| crystal | symmetry | theory | remark | result |
|---|---|---|---|---|
| tetragonal GaMgSc2 | P4/mmm, #123 | PET-OMat-S (machine-learned potential) | doubtful: it relaxed to a cell whose proportions differ from the given one's by over 8% | G_VRH 30.23 GPa; Hill Young's modulus E_H 77.96 GPa; second-order elastic constant C11 123.6 GPa; second-order elastic constant C12 2.44 GPa; second-order elastic constant C13 58.55 GPa; second-order elastic constant C33 69.19 GPa |
| trigonal As3I4PTe4 | P3m1, #156 | PET-OMat-S+D3(BJ) (machine-learned potential) | - | G_VRH 12.55 GPa; Hill Young's modulus E_H 31.44 GPa; second-order elastic constant C11 57.44 GPa; second-order elastic constant C12 15.13 GPa; second-order elastic constant C13 6.68 GPa; second-order elastic constant C33 30.31 GPa |
| PbSi5C4Ge2 | P3m1 | SevenNet-0 (machine-learned potential) | doubtful: it relaxed to a cell whose proportions differ from the given one's by over 8% | G_VRH 34.31 GPa; Hill Young's modulus E_H 90.70 GPa; second-order elastic constant C11 162.8 GPa; second-order elastic constant C12 71.68 GPa; second-order elastic constant C13 58.08 GPa; second-order elastic constant C33 95.73 GPa |
| cubic MoNb | Fd-3m, #227 | PET-OMAD-S (machine-learned potential) | - | G_VRH 59.66 GPa; Hill Young's modulus E_H 163.0 GPa; second-order elastic constant C11 320.3 GPa; second-order elastic constant C12 143.7 GPa; second-order elastic constant C44 45.66 GPa; Poisson's ratio (Voigt–Reuss–Hill average) 0.366 |
| hexagonal CoMn5 | P-62m, #189 | MEAM (force field) | - | G_VRH 39.26 GPa; Hill Young's modulus E_H 108.2 GPa; second-order elastic constant C11 206.3 GPa; second-order elastic constant C12 127.5 GPa; second-order elastic constant C13 109.4 GPa; second-order elastic constant C33 226.4 GPa |
| rhombohedral ordered In0.4Ga0.6N | R3m, #160 | PET-OMAD-S (machine-learned potential) | - | G_VRH 71.20 GPa; Hill Young's modulus E_H 185.1 GPa; second-order elastic constant C11 261.1 GPa; second-order elastic constant C12 100.3 GPa; second-order elastic constant C13 85.96 GPa; second-order elastic constant C33 321.9 GPa |
| tetragonal Cu2NbZn3 | P4/mmm, #123 | PET-OMat-S (machine-learned potential) | - | G_VRH 47.67 GPa; Hill Young's modulus E_H 126.5 GPa; second-order elastic constant C11 167.6 GPa; second-order elastic constant C12 92.72 GPa; second-order elastic constant C13 111.2 GPa; second-order elastic constant C33 131.8 GPa |
| trigonal Ag3Te2 | P-3m1, #164 | PET-OMAD-S (machine-learned potential) | - | G_VRH 8.52 GPa; Hill Young's modulus E_H 24.42 GPa; second-order elastic constant C11 70.56 GPa; second-order elastic constant C12 60.90 GPa; second-order elastic constant C13 54.12 GPa; second-order elastic constant C33 76.04 GPa |
| monoclinic Br4CsOTa | C2, #5 | GGA-PBEsol | - | G_VRH 8.32 GPa; Hill Young's modulus E_H 20.06 GPa; Γ-point frequency of the computational cell's topmost phonon branch 533.9 cm-1; Poisson's ratio (Voigt–Reuss–Hill average) 0.205; speed of sound (longitudinal, polycrystalline) 2.086 km s⁻¹; shear sound speed (polycrystalline) 1.270 km s⁻¹ |
| hexagonal CuGeHf4N2 | P-6m2, #187 | MACE-MPA-0 (machine-learned potential) | - | G_VRH 57.63 GPa; Hill Young's modulus E_H 153.0 GPa; second-order elastic constant C11 226.1 GPa; second-order elastic constant C12 100.3 GPa; second-order elastic constant C13 117.8 GPa; second-order elastic constant C33 205.2 GPa |
| Sb2S2Te | R-3m | rev-vdW-DF2 | - | G_VRH 22.30 GPa; Hill Young's modulus E_H 55.42 GPa; second-order elastic constant C11 82.75 GPa; second-order elastic constant C12 29.30 GPa; second-order elastic constant C13 21.56 GPa |
| trigonal LuS3Sc2 | P-3m1, #164 | PET-OMat-S (machine-learned potential) | - | G_VRH 38.00 GPa; Hill Young's modulus E_H 101.1 GPa; second-order elastic constant C11 148.6 GPa; second-order elastic constant C12 61.08 GPa; second-order elastic constant C13 87.09 GPa; second-order elastic constant C33 123.5 GPa |
| Pt3Au2Cu | P-3m1 | EAM (force field) | - | G_VRH 40.13 GPa; Hill Young's modulus E_H 113.0 GPa; second-order elastic constant C11 305.8 GPa; second-order elastic constant C12 196.0 GPa; second-order elastic constant C13 168.2 GPa; second-order elastic constant C33 218.4 GPa |
| monoclinic AsBa3Br3P2Sr3 | Cm, #8 | GGA-PBEsol | - | G_VRH 17.42 GPa; Hill Young's modulus E_H 43.90 GPa; Γ-point frequency of the computational cell's topmost phonon branch 225.4 cm-1; enthalpy of mixing ΔH_mix from the R3m end members BaSrPBr and BaSrAsBr 0.543 meV atom⁻¹; Poisson's ratio (Voigt–Reuss–Hill average) 0.260; speed of sound (longitudinal, polycrystalline) 3.526 km s⁻¹ |
| tetragonal AsBr2Cd4Sb | I-4, #82 | PET-OMat-S (machine-learned potential) | - | G_VRH 7.29 GPa; Hill Young's modulus E_H 19.90 GPa; second-order elastic constant C11 28.62 GPa; second-order elastic constant C12 20.96 GPa; second-order elastic constant C13 20.95 GPa; second-order elastic constant C33 38.57 GPa |
| rhombohedral ordered Zn0.5Hg0.5SiO3 | R3, #146 | SevenNet-l3i5+D3(BJ) (machine-learned potential) | - | G_VRH 95.23 GPa; Hill Young's modulus E_H 252.4 GPa; second-order elastic constant C11 450.0 GPa; second-order elastic constant C12 204.0 GPa; second-order elastic constant C13 129.2 GPa; second-order elastic constant C33 368.8 GPa |
| rhombohedral CuO3Ta | R-3, #148 | MACE-MPA-0 (machine-learned potential) | doubtful: the cell is unstable against strain in DFT | G_VRH 16.06 GPa; Hill Young's modulus E_H 45.59 GPa; second-order elastic constant C11 246.3 GPa; second-order elastic constant C12 156.6 GPa; second-order elastic constant C13 60.12 GPa; second-order elastic constant C33 65.76 GPa |
| monoclinic AlAsGa2SSe2 | Cm, #8 | PET-OMAD-S (machine-learned potential) | - | G_VRH 22.71 GPa; Hill Young's modulus E_H 56.19 GPa; Γ-point frequency of the computational cell's topmost phonon branch 484.6 cm-1; enthalpy of mixing ΔH_mix from the Cm end members Ga2AlAsSe3 and Ga2AlAsS3 -6.495 meV atom⁻¹; Poisson's ratio (Voigt–Reuss–Hill average) 0.237; speed of sound (longitudinal, polycrystalline) 3.900 km s⁻¹ |
| orthorhombic zirconium germanate | Cmmm, #65 | PET-OMAD-S (machine-learned potential) | - | G_VRH 103.3 GPa; Hill Young's modulus E_H 267.2 GPa; Poisson's ratio (Voigt–Reuss–Hill average) 0.293; speed of sound (longitudinal, polycrystalline) 7.880 km s⁻¹; shear sound speed (polycrystalline) 4.264 km s⁻¹; Debye temperature from elastic wave velocities 635.1 K |
| Cu2AgAl3O6 | C2/m | r²SCAN | - | G_VRH 80.40 GPa; Hill Young's modulus E_H 210.4 GPa; Γ-point frequency of the computational cell's topmost phonon branch 757.7 cm-1; enthalpy of mixing ΔH_mix from the R-3m end members CuAlO2 and AgAlO2 14.18 meV atom⁻¹; Poisson's ratio (Voigt–Reuss–Hill average) 0.308; speed of sound (longitudinal, polycrystalline) 7.225 km s⁻¹ |
| rhombohedral Au2SbSn | R-3m, #166 | MACE-MPA-0 (machine-learned potential) | - | G_VRH 10.71 GPa; Hill Young's modulus E_H 30.44 GPa; second-order elastic constant C11 82.33 GPa; second-order elastic constant C12 51.74 GPa; second-order elastic constant C13 62.11 GPa; second-order elastic constant C33 65.74 GPa |
| orthorhombic Hf2N4NbZr | Pmmm, #47 | MACE-MPA-0 (machine-learned potential) | - | G_VRH 108.9 GPa; Hill Young's modulus E_H 288.3 GPa; Poisson's ratio (Voigt–Reuss–Hill average) 0.324; speed of sound (longitudinal, polycrystalline) 6.270 km s⁻¹; shear sound speed (polycrystalline) 3.203 km s⁻¹; Debye temperature from elastic wave velocities 470.9 K |
| tetragonal Al2CdCo3 | P4/mmm, #123 | PET-OMat-S (machine-learned potential) | - | G_VRH 85.25 GPa; Hill Young's modulus E_H 214.2 GPa; second-order elastic constant C11 235.9 GPa; second-order elastic constant C12 100.4 GPa; second-order elastic constant C13 108.5 GPa; second-order elastic constant C33 211.8 GPa |
| monoclinic Ca5N4SeSr3 | Cm, #8 | GGA-PBEsol | - | G_VRH 16.35 GPa; Hill Young's modulus E_H 43.95 GPa; Γ-point frequency of the computational cell's topmost phonon branch 460.2 cm-1; Poisson's ratio (Voigt–Reuss–Hill average) 0.344; speed of sound (longitudinal, polycrystalline) 4.623 km s⁻¹; shear sound speed (polycrystalline) 2.252 km s⁻¹ |